Calculated properties

orthorhombic YNiGe2(001) surface (#63), t_film = 6.2 Å
functional: DFT (LDA)
remark: doubtful: it includes the strain energy of another functional's geometry
surface formation energy: 1.46 J m-2

trigonal RbKCd2As2(11-20) surface (#164), t_film = 6.8 Å
functional: HISS
remark: doubtful: it includes the strain energy of another functional's geometry
surface formation energy: 0.50 J m-2

TaIrRh (P63/mmc), (10-10) surface, 15.2 Å film
functional: DFT-PBEsol
surface formation energy: 2.66 J m-2

trigonal RbNiInCl6(11-20) surface (#149), t_film = 6.3 Å
functional: SOGGA
remark: doubtful: it includes the strain energy of another functional's geometry
surface formation energy: 0.18 J m-2

BaMg2AuAg (I4mm), (100) surface, 8.9 Å film
functional: DFT-PBEsol
surface formation energy: 0.76 J m-2

tetragonal Cd2OSe(110) surface (#122), t_film = 7.9 Å
functional: r2SCAN+D4
surface formation energy: 0.65 J m-2

orthorhombic Hf3CoGe2(100) surface (#62), t_film = 10.5 Å
functional: optB88-vdW
remark: doubtful: it includes the strain energy of another functional's geometry
surface formation energy: 1.88 J m-2

orthorhombic Y3Pt(001) surface (#62), t_film = 12.9 Å
functional: DFT-PBEsol
surface formation energy: 1.27 J m-2

Co4Cu (R-3m), (10-11) surface, 6.4 Å film
functional: SevenNet-0 (machine-learned potential)
surface formation energy: 2.39 J m-2

Au7Ag2In2 (C2/m), (110) surface, 18.6 Å film
functional: DFT-HSE06
remark: doubtful: it includes the strain energy of another functional's geometry
surface formation energy: 0.82 J m-2

CaSn2 (R-3m), (11-20) surface, 8.8 Å film
functional: DFT-PBEsol
surface formation energy: 0.81 J m-2

monoclinic Ga7Al3(110) surface (#12), t_film = 15.3 Å
functional: r2SCAN+D4
surface formation energy: 0.80 J m-2